{"formula": "Na4BeAlSi4O12Cl", "sg": "I-4, no. 82", "case": "neutral vacancy on the Si sublattice (V_Si), 46-atom cell", "xc": "r²SCAN", "total spin magnetic moment of the cell [μ_B]": 4, "largest local magnetic moment (spin contribution) [μ_B]": 1.003}
{"formula": "cubic Zr3N4", "case": "Co substituting for Zr (Co_Zr), 1 in 12", "xc": "GGA-PBEsol", "remark": "doubtful", "total spin magnetic moment of the cell [μ_B]": 0.162, "largest local magnetic moment (spin contribution) [μ_B]": 0.070}
{"formula": "ScCuZrSe4", "sg": "Imma, no. 74", "case": "neutral vacancy on the Se sublattice (V_Se) (next to 1 Cu, 2 Sc and 1 Zr), 28-atom cell", "xc": "r²SCAN", "remark": "doubtful", "total spin magnetic moment of the cell [μ_B]": 0.444, "largest local magnetic moment (spin contribution) [μ_B]": 0.091}
{"formula": "rhombohedral BiFeO3", "sg": "R3c, no. 161", "case": "Y substituting for Bi (Y_Bi), 1 in 8", "xc": "r²SCAN+rVV10", "total spin magnetic moment of the cell [μ_B]": 0.000, "largest local magnetic moment (spin contribution) [μ_B]": 3.904}
{"formula": "RbScTl2I6", "sg": "R3, no. 146", "case": "neutral Sc on the Tl site (Sc_Tl) (site 2 of 2), 30-atom cell", "xc": "r²SCAN", "total spin magnetic moment of the cell [μ_B]": 2, "largest local magnetic moment (spin contribution) [μ_B]": 0.604}
{"formula": "BaTa2As2O11", "sg": "R-3m, no. 166", "case": "Ge substituting for As (Ge_As), 12.5% Ge", "xc": "GGA-PBEsol", "total spin magnetic moment of the cell [μ_B]": 1}
{"formula": "MgAgP", "sg": "F-43m, no. 216", "case": "neutral P on the Mg site (P_Mg), 24-atom cell", "xc": "LAK", "remark": "doubtful", "total spin magnetic moment of the cell [μ_B]": 0.333, "largest local magnetic moment (spin contribution) [μ_B]": 0.095}
{"formula": "W2STe3", "sg": "P-3m1, no. 164", "case": "Nb substituting for W (Nb_W) (next to 6 Te), 8.33% Nb", "xc": "GGA-PBEsol", "remark": "doubtful", "total spin magnetic moment of the cell [μ_B]": 0.469, "largest local magnetic moment (spin contribution) [μ_B]": 0.096}